DFT results

A15 V3Si [Pm-3n], -1% uniaxial strain along [110] / CHGNet 0.3.0 (machine-learned potential) / E_strained − E_unstrained 0.565 meV per atom / σ (uniaxial, tension positive) -1.438 GPa
C2H4N4 [P2_1/c, #14], under 1 GPa / rVV10 (remark: doubtful) / hole effective mass (harmonic mean over directions) 6.169 m₀
CsKCdPb [Ama2, #40] / PBEsol (remark: doubtful: the gap is so narrow that the bands may be inverted) / electron band mass 0.50 m₀
PtRu8 [I4/mmm] / HSE06 / density of states within about 0.2 eV of the Fermi energy 0.845 states/eV per atom
Ta2Sn2S7Se [P3m1, #156], under 2 GPa / HSE12s / computed Eg 0.00 eV
LuAl2 [P6/mmm, #191] / r2SCAN+SOC / formation energy per atom -0.52 eV per atom
Sc5CuSe6S2 [R3m, #160], -0.5% equibiaxial strain in (0001) / HSE06 / ε⊥ (normal to the (0001) plane) 0.435 %
ScMnRh2 [P4/mmm] / PBEsol+DMFT / largest long-lived d-shell local moment in the paramagnetic state 3.888 μ_B / largest unscreened (instantaneous) d-shell local moment 4.001 μ_B
Ir4BSi [C2/m, #12] / r2SCAN+rVV10 / density of states within about 0.2 eV of the Fermi energy 0.541 states/eV per atom
HgMnSSe [Cm, #8] / PBEsol / net magnetic moment μ 1.25 μ_B/atom
ZrTeSe [P1, #1], P1 atomic arrangement with 58% mixed pairs / PBEsol / density of states within about 0.4 eV of the Fermi energy 0.275 states/eV per atom / energy difference ΔE with respect to the Cm ordered configuration -25.66 meV per atom
PtCu6 [R-3, #148] / rMS-RPBEl / density of states within about 0.2 eV of the Fermi energy 0.312 states/eV per atom